(110) face of silicon capped with chlorine atoms, reaction H2(g) + Cl* → H* + HCl(g) (exchange with a surface group; the two bonds swap partners) at a surface Si atom, 1.25 nm² simulation cell by rev-vdW-DF2//r²SCAN+rVV10 (remark: not checked against measurements; a higher saddle may lie on the way; includes the strain of a crowded layer) -> energy barrier measured from the adsorbed state 1.80 eV, apparent activation energy (TS relative to the separated reactants) 1.75 eV, backward barrier from the adsorbed products 1.66 eV
α-cristobalite SiO2(101) with 4.9 ≡Si-OH per nm² (one OH per surface Si bearing it), etch step (*O)SiF3 + HF(g) → *OH + SiF4(g) (HF breaking the last Si-O back bond, with a neighbouring group of the surface as the proton's relay; once the site has reacted with 2 HF), in-plane supercell area: 1.63 nm2 by ωB97M-V//r²SCAN+rVV10 with a CCSD(T) cluster correction (remark: r2SCAN+rVV10 missed its lab check on barriers) -> energy barrier from the adsorbed state 1.87 eV, energy of the transition state relative to the isolated reactants 1.26 eV, backward barrier from the adsorbed product state 1.67 eV